DFT results

- non-crystalline InGaZnO$_{4}$ formed by cooling at 3 kelvin per picosecond, Zn atom (bonded to 3 O; to 4 O without the defect; 1.77 Å from the defect) at an O vacancy (charge 0; the missing O was bonded to 1 Ga and 3 Zn; nearest metals Ga at 1.6 Å, Zn at 1.8 Å, Zn at 1.8 Å, Zn at 3.1 Å and Ga at 3.4 Å): r2SCAN (remark: such values missed their lab check; a learned potential made the glass) C_Q(⁶⁷Zn) 20.6 MHz, quadrupolar asymmetry parameter η$_{Q}$ 0.14
- ZnO (P63mc) at a doping level of 1.2×10²¹ cm⁻³ (2.78% substitution of Zn by Sc), periodic array of neutral dopants, at the undoped r2SCAN lattice, no spin-orbit coupling: TASK on r²SCAN geometries (remark: the same calculation in HSE06 missed its lab check) conductivity effective mass along c (pristine host, rigid-band model, same electron density) 0.447 m₀, optical effective mass normal to c of the undoped host at the same electron density in the rigid-band approximation 0.467 m₀